Simulation summary

Formula  Space group  Functional  High-frequency dielectric constant ε<sub>∞</sub> (r2SCAN)
Cd<sub>4</sub>Te<sub>2</sub>SeS  I-4  r2SCAN meta-GGA  6.84